Computed values

With r2SCAN+rVV10, we obtain for the etch step (*Ge)2(*GeH)Ge• + CF4(g) → (*Ge)2(*GeH)GeF + CF3(g) (the dangling bond taking F from CF4) on (2×1)-reconstructed Ge(100) surface with each dimer atom capped by a single H (lateral cell size: 1.28 nm²) a length of the new Ge-F bond in the product of 1.77 Å.